Calculated properties

CoInSn2 (P-6m2, no. 187) | MACE-MPA-0 (machine-learned potential) | E_f: 0.04 eV atom⁻¹
ordered PbS0.75Se0.25 (Pm, no. 6) | GLLB-SC | electron effective mass m*: 0.20 m_e